Calculated properties

| compound | theory | interfacial energy per unit area (γ_int) [J m⁻²] |
|---|---|---|
| ZnO(0001̄) with a LaB₆ overlayer | r2SCAN meta-GGA | -0.72 |
| Os on Si(111) | r2SCAN meta-GGA | 1.00 |